Simulation summary

| Crystal | System | Method | Remark | ²⁹Si isotropic hyperfine coupling constant [MHz] | b(²⁹Si) (A∥ = a + 2b) [MHz] |
|---|---|---|---|---|---|
| 4H-CSi | Be–P defect pair (Be_Si–P_C), 4H polytype, charge 0, spin 1/2, on the hexagonal site of Si and the quasi-cubic site of C, about C1 symmetry, nucleus: Si with 4 C at 1.86 to 1.90 Å, 4.56 Å from the atom with the most spin | PBEsol on HSE06 geometries | the isotropic part lacks core polarization | -10.2 | -2.60 |
| c-Si | substitutional S dopant, charge +1, spin 1/2, about Td symmetry, nucleus: Si with 4 Si at 2.36 to 2.37 Å, 5.87 Å from the atom with the most spin, mean of 12 alike | r2SCAN on HSE06 geometries | the isotropic part lacks core polarization | -12.5 | -0.43 |